* reaction Ru(C2H5)Cp(CO)2* + O* → Ru(cyclo[CCHCHCHCH])(C2H5)(CO)2* + OH* on Ru(10-15): harmonic transition-state theory on rev-vdW-DF2 (remark: this method missed its lab check on barriers) log10 of the site-normalized forward rate constant in s⁻¹ at unit coverages, 200 °C -1.1, log10 of the site-normalized forward rate constant in s⁻¹ at unit coverages, 300 °C 1.2, log10 of the site-normalized forward rate constant in s⁻¹ at unit coverages, 400 °C 2.9, log10 of the reverse reaction rate per site in s⁻¹ at unit coverages and 300 °C -10.2
* isolated neutral Ti–Br diatomic system, lowest electronic state found, head-on collision, by centre-of-mass energy: scalar-relativistic CCSD(T) (remark: not checked against measurements) minimum internuclear distance at a collision energy of 1 eV 1.779 angstrom, minimum internuclear distance at a collision energy of 3 eV 1.706 angstrom, minimum internuclear distance at a collision energy of 10 eV 1.547 angstrom, minimum internuclear distance at a collision energy of 30 eV 1.328 angstrom, minimum internuclear distance at a collision energy of 100 eV 1.045 angstrom, minimum internuclear distance at a collision energy of 300 eV 0.795 angstrom